1. In2BNP2 (space group Cm): MACE-MPA-0 (machine-learned potential) lowest optical phonon at the zone centre (negative if imaginary) 67.36 cm⁻¹
2. Co5Al4Pb intermetallic (space group P4/mmm): MACE-MPA-0 (machine-learned potential) lowest optical phonon at the zone centre (negative if imaginary) 41.00 cm⁻¹
3. BiSeBr (space group P21/m), fixed BiTeBr cell: HSE06+D3 lowest optical phonon at the zone centre (negative if imaginary) 32.78 cm⁻¹
4. ZrAgIn intermetallic (space group F-43m): DFT-LDA lowest optical phonon at the zone centre (negative if imaginary) 159.7 cm⁻¹
5. lithium bismuth chloride LiBiCl6 (space group P312): DFT-LDA lowest optical phonon at the zone centre (negative if imaginary) 44.37 cm⁻¹
6. Mg4LaAg (space group P4/mmm), on the lattice of Mg4ScAg: MACE-MPA-0 (machine-learned potential) lowest optical phonon at the zone centre (negative if imaginary) 65.37 cm⁻¹
7. Sr2Zn2In2Cd3Ga (space group C2): GGA-PBEsol lowest optical phonon at the zone centre (negative if imaginary) 44.35 cm⁻¹
8. Ga2Si2S3O3 (space group P1): SevenNet-0 (machine-learned potential) lowest optical phonon at the zone centre (negative if imaginary) 85.16 cm⁻¹
9. inverse Heusler Fe2NiGa: r2SCAN meta-GGA lowest optical phonon at the zone centre (negative if imaginary) 215.1 cm⁻¹
10. indium fluoride InF (space group I4/mmm): rVV10 lowest optical phonon at the zone centre (negative if imaginary) -33.03 cm⁻¹
11. Ti3Al2 (space group R-3m): EAM (force field) lowest optical phonon at the zone centre (negative if imaginary) 151.9 cm⁻¹
12. BeCuGe2As4 (space group I-42m): r2SCAN meta-GGA lowest optical phonon at the zone centre (negative if imaginary) 89.87 cm⁻¹